Computed values

We ran r2SCAN meta-GGA on Pb3MgNb2O9 (space group P-3m1) and found that its formation energy from the elements is -2.29 eV per atom.

We ran r2SCAN+rVV10 on LiCaAlN2 (space group P21/c) and found that its theoretical bandgap is 3.24 eV.